Computed values

Formula; Space group; Method; Mass density [g/cc]; Energy above the lowest-energy combination of other phases [meV/atom]; Cohesive energy [eV/atom]; Electronic density of states at the Fermi level N(EF) [per eV per atom]
Cu8Sn2Se2S7; P1; r2SCAN; 5.16; 36; 3.68; 0.43